With r2SCAN with the coupling to phonons, we obtain for inverse perovskite Sc3InN a Sommerfeld coefficient γ in r2SCAN, with any correction for spin-orbit coupling of 6.52 mJ/(mol K²). With r2SCAN with the coupling to phonons, we obtain for TiNb2Cu (P4/nmm) a Sommerfeld coefficient γ in r2SCAN, with any correction for spin-orbit coupling of 18.95 mJ/(mol K²). With r2SCAN with the coupling to phonons, we obtain for ScGe (Cmcm) a Sommerfeld coefficient γ in r2SCAN, with any correction for spin-orbit coupling of 2.81 mJ/(mol K²). With r2SCAN with the coupling to phonons, we obtain for Zr2H3S2 (R3m) (spin-orbit: if heavy) a Sommerfeld coefficient γ in r2SCAN, with any correction for spin-orbit coupling of 22.76 mJ/(mol K²). With r2SCAN with the coupling to phonons, we obtain for LaAg3Zn2 (P6/mmm) (spin-orbit: if heavy) a Sommerfeld coefficient γ in r2SCAN, with any correction for spin-orbit coupling of 11.51 mJ/(mol K²). With r2SCAN with the coupling to phonons, we obtain for perovskite-type Sc3InB (spin-orbit: if heavy) a Sommerfeld coefficient γ in r2SCAN, with any correction for spin-orbit coupling of 16.63 mJ/(mol K²). Calculations on TiNbV3Mo (R3m) (spin-orbit: if heavy) with r2SCAN with the coupling to phonons yield a Sommerfeld coefficient γ in r2SCAN, with any correction for spin-orbit coupling of 35.19 mJ/(mol K²). Calculations on Ti2NbC2N (P-3m1) (spin-orbit: if heavy) with r2SCAN with the coupling to phonons yield a Sommerfeld coefficient γ in r2SCAN, with any correction for spin-orbit coupling of 7.38 mJ/(mol K²). With r2SCAN with the coupling to phonons, we obtain for Ti2AlO (P63/mmc) (spin-orbit: if heavy) a Sommerfeld coefficient γ in r2SCAN, with any correction for spin-orbit coupling of 8.01 mJ/(mol K²). Calculations on C14 Laves phase ScTc2 (P63/mmc) (spin-orbit: if heavy) with r2SCAN with the coupling to phonons yield a Sommerfeld coefficient γ in r2SCAN, with any correction for spin-orbit coupling of 20.54 mJ/(mol K²). Calculations on La2SiO (P4/nmm) (spin-orbit: if heavy) with r2SCAN with the coupling to phonons yield a Sommerfeld coefficient γ in r2SCAN, with any correction for spin-orbit coupling of 3.60 mJ/(mol K²). Calculations on Ni2Cu2H3 (Cmmm) (spin-orbit: if heavy) with r2SCAN with the coupling to phonons yield a Sommerfeld coefficient γ in r2SCAN, with any correction for spin-orbit coupling of 5.46 mJ/(mol K²). Calculations on LiV3B8 (P6/mmm) (spin-orbit: if heavy) with r2SCAN with the coupling to phonons yield a Sommerfeld coefficient γ in r2SCAN, with any correction for spin-orbit coupling of 9.99 mJ/(mol K²). With Eliashberg theory (on r2SCAN's linear response, with PBEsol's spin-orbit correction), we obtain for TaSi2P4 (P63/mmc) a Sommerfeld coefficient γ in r2SCAN, with any correction for spin-orbit coupling of 9.41 mJ/(mol K²), a superconducting temperature by anisotropic Eliashberg theory in r2SCAN, with any correction for spin-orbit coupling of 7.6 K, an electron-phonon coupling λ of 0.89, a superconducting temperature by isotropic Eliashberg theory of 5.9 K, a spread of the superconducting gap over the Fermi surface in r2SCAN, with any correction for spin-orbit coupling of 92 % and a London penetration depth without defects in r2SCAN, with any correction for spin-orbit coupling of 129 nm. With r2SCAN with the coupling to phonons, we obtain for Pd2BeSi (P21) (spin-orbit: if heavy) a Sommerfeld coefficient γ in r2SCAN, with any correction for spin-orbit coupling of 2.51 mJ/(mol K²). Calculations on Sc4Se3S (R-3m) (spin-orbit: if heavy) with r2SCAN with the coupling to phonons yield a Sommerfeld coefficient γ in r2SCAN, with any correction for spin-orbit coupling of 15.91 mJ/(mol K²). Calculations on TiVTc4 (P4/mmm) (spin-orbit: if heavy) with r2SCAN with the coupling to phonons yield a Sommerfeld coefficient γ in r2SCAN, with any correction for spin-orbit coupling of 13.77 mJ/(mol K²). With r2SCAN with the coupling to phonons, we obtain for BaAlGe (P63/mmc) (spin-orbit: if heavy) a Sommerfeld coefficient γ in r2SCAN, with any correction for spin-orbit coupling of 7.41 mJ/(mol K²). With Eliashberg theory (on r2SCAN's linear response, with PBEsol's spin-orbit correction), we obtain for HfB12 (Fm-3m) a Sommerfeld coefficient γ in r2SCAN, with any correction for spin-orbit coupling of 5.65 mJ/(mol K²), a superconducting temperature by anisotropic Eliashberg theory in r2SCAN, with any correction for spin-orbit coupling of 6.4 K, an electron-phonon coupling λ of 1.00, a superconducting temperature by isotropic Eliashberg theory in r2SCAN, with any correction for spin-orbit coupling of 6.4 K, a spread of the superconducting gap over the Fermi surface in r2SCAN, with any correction for spin-orbit coupling of 15 % and a London penetration depth without defects in r2SCAN, with any correction for spin-orbit coupling of 41 nm. Calculations on Y2CuSi3 (P-6m2) (spin-orbit: if heavy) with r2SCAN with the coupling to phonons yield a Sommerfeld coefficient γ in r2SCAN, with any correction for spin-orbit coupling of 8.20 mJ/(mol K²). Calculations on ZrTi6N7 (R-3) (spin-orbit: if heavy) with r2SCAN with the coupling to phonons yield a Sommerfeld coefficient γ in r2SCAN, with any correction for spin-orbit coupling of 17.88 mJ/(mol K²). Calculations on gamma-Nb4N3 (I4/mmm) with r2SCAN with the coupling to phonons yield a Sommerfeld coefficient γ in r2SCAN, with any correction for spin-orbit coupling of 10.97 mJ/(mol K²). With r2SCAN with the coupling to phonons, we obtain for Sc5O4N (I4/m) (spin-orbit: if heavy) a Sommerfeld coefficient γ in r2SCAN, with any correction for spin-orbit coupling of 13.97 mJ/(mol K²). With r2SCAN with the coupling to phonons, we obtain for NiBe3 (P3m1) a Sommerfeld coefficient γ in r2SCAN, with any correction for spin-orbit coupling of 3.00 mJ/(mol K²). Calculations on TiTc3 (Fm-3m) (spin-orbit: if heavy) with r2SCAN with the coupling to phonons yield a Sommerfeld coefficient γ in r2SCAN, with any correction for spin-orbit coupling of 12.27 mJ/(mol K²). Calculations on BaCuGe (P63/mmc) (spin-orbit: if heavy) with r2SCAN with the coupling to phonons yield a Sommerfeld coefficient γ in r2SCAN, with any correction for spin-orbit coupling of 7.52 mJ/(mol K²). With r2SCAN with the coupling to phonons, we obtain for Zr2Si (I4/mcm) a Sommerfeld coefficient γ in r2SCAN, with any correction for spin-orbit coupling of 3.77 mJ/(mol K²). Calculations on Y4AuAl12 (Im-3m) with Eliashberg theory (on r2SCAN's linear response, with PBEsol's spin-orbit correction) yield a Sommerfeld coefficient γ in r2SCAN, with any correction for spin-orbit coupling of 14.87 mJ/(mol K²), a superconducting temperature by anisotropic Eliashberg theory in r2SCAN, with any correction for spin-orbit coupling of 0.0 K, an electron-phonon coupling λ of 0.27, a superconducting temperature by isotropic Eliashberg theory of 0.0 K, a product of λ and the phonons' mean square energy in r2SCAN, with any correction for spin-orbit coupling of 195 meV² and a logarithmic mean energy of the phonons that couple in r2SCAN, with any correction for spin-orbit coupling of 21.6 meV. Calculations on VB (I41/amd) (spin-orbit: if heavy) with r2SCAN with the coupling to phonons yield a Sommerfeld coefficient γ in r2SCAN, with any correction for spin-orbit coupling of 1.90 mJ/(mol K²). With r2SCAN with the coupling to phonons, we obtain for MgAgB (P-3m1) (spin-orbit: if heavy) a Sommerfeld coefficient γ in r2SCAN, with any correction for spin-orbit coupling of 2.11 mJ/(mol K²). With r2SCAN with the coupling to phonons, we obtain for YScZrB6 (P6mm) (spin-orbit: if heavy) a Sommerfeld coefficient γ in r2SCAN, with any correction for spin-orbit coupling of 6.97 mJ/(mol K²). With r2SCAN with the coupling to phonons, we obtain for SrSi2 (P63/mmc) (spin-orbit: if heavy) a Sommerfeld coefficient γ in r2SCAN, with any correction for spin-orbit coupling of 2.79 mJ/(mol K²).